Simulation summary

formula & case & functional & remark & result \\
\hline
otherwise unpassivated In$_{0.5}$Ga$_{0.5}$P(110) surface & reaction H* + H* → H2(g) (recombinative desorption) at two bonded surface atoms (Ga-H and P-H), 1.36 nm² simulation cell & ωB97M-V//r2SCAN+rVV10 & r2SCAN+rVV10 missed its lab check on barriers; a higher saddle may lie on the way; one random arrangement of the alloy & activation barrier 1.87 eV; reverse barrier (from the adsorbed products) 1.56 eV \\
polar orthorhombic (Pca21) HfO2 with Er on 6.25% of the cation sites and compensating vacancies on 1.56% of the O sites & (001) film at +2% biaxial strain, one quasi-random Hf30Er2O63 cell & r2SCAN+rVV10 & not checked against measurements & mean static permittivity (at fixed strain) 23.2; static permittivity normal to the film (at fixed strain) 23.9; mean optical permittivity 4.66; static permittivity along the long axis a (at fixed strain) 19.9; static permittivity along b (at fixed strain) 25.8; static permittivity along the polar axis c (at fixed strain) 23.9 \\